Calculated properties

1. VTi₂Hf₂N₅ (I4/mmm): MACE-MPA-0 (machine-learned potential) ΔH_f -1.6 eV atom⁻¹